DFT results

When Rh$_{5}$Sb$_{5}$Ta$_{4}$(110) (space group I$\bar{4}$, No. 82) (terminated by a half layer of Sb over Rh) is calculated with r2SCAN, the work function is 4.45 eV. When sodium metathioborate(11$\bar{2}$0) (space group R$\bar{3}$c, No. 167) (terminated by Na (out of Na$_{2}$S) over NaS (out of Na$_{2}$S) and S) is calculated with r2SCAN, the surface energy is 0.31 J/m^2. When B$_{2}$Co$_{2}$La(001) (space group I4/mmm, No. 139) (terminated by a half layer of La over B) is calculated with r2SCAN, the work function is 1.94 eV. When the point defect $\mathrm{Be_{i}}$ in Be$_{3}$O$_{4}$Sr (space group P$\bar{6}$2c, No. 190) is calculated with r2SCAN with HSE06 band edges, the ε(2+/+) − E$_{v}$ is 3.45 eV, the E$_{c}$ − ε(2+/+) is 2.27 eV, the ε(+/0) − E$_{v}$ is 4.05 eV, the donor ionization energy (+/0) is 1.67 eV, the acceptor ionization energy (0/-) is 5.36 eV and the E$_{c}$ − ε(0/-) is 0.36 eV. We ran r2SCAN+rVV10 on Ca8SnN2 (space group Immm) and found that its energy cost of exfoliation per unit area (ΔE$_{exf}$) is 79.8 meV/Å^2, its energy of exfoliation is 376 meV/atom, its monolayer density of states at the Fermi level is 0.83 per eV per atom, its Φ$_{monolayer}$ is 3.11 eV and its layer thickness d (between outermost atomic centres) is 3.33 Å. We ran r2SCAN with HSE06 band edges on strontium magnesium fluoride (space group Cmc2$_{1}$, No. 36) (remark: only lower bounds) and found that its E$_{C}$ − E$_{F}$ at the n-type dopability limit is 0.59 eV. When CuF$_{2}$O$_{3}$W (space group P2$_{1}$/m, No. 11) is calculated with r2SCAN, the mean atomic volume is 12.7 Å³ per atom. We ran r2SCAN on the (103) surface of Ta3PdCu (space group I4mm) (ending in Cu over Pd) and found that its work function is 4.45 eV. When NbO$_{7}$Pr$_{3}$(001) (space group Cmcm, No. 63) (terminated by a half layer of PrNb over 2 O) is calculated with r2SCAN (remark: 4f levels left out), the isotropic surface stress f (tensile positive) is 0.1 N/m. We ran r2SCAN on the (010) surface of jeppeite (K2Ti6O13) (space group C2/m) (ending in K2Ti6O13 over K2Ti6O13) and found that its surface energy is 0.86 J/m^2. We ran r2SCAN with HSE06 band edges on the point defect $\mathrm{O_{i}}$ in GeHf$_{3}$O$_{8}$ (space group I$\bar{4}$2m, No. 121) (growth conditions most conducive to defect formation) and found that its energy of formation for net charge +2 with the electron chemical potential at the VBM is 1.89 eV, its energy of formation for net charge +1 with the electron chemical potential at the VBM is 2.43 eV, its energy of formation for net charge 0 with the electron chemical potential at the VBM is 3.36 eV, its energy of formation for net charge -1 with the electron chemical potential at the VBM is 6.16 eV and its energy of formation for net charge -2 with the electron chemical potential at the VBM is 8.42 eV. We ran r2SCAN on the (100) surface of Sr2WO5 (space group C2/c) (ending in Sr over 2 O) and found that its surface energy is 0.82 J/m^2.